Calculated properties

| compound | space group | functional | net moment [μB/atom] |
|---|---|---|---|
| MnCo2Sn3 | Cmmm | r2SCAN | 0.00 |